WC run on CaSnN2 (space group P4/nmm) (remark: doubtful) finished: hole effective mass (harmonic mean over directions) = 0.640 mₑ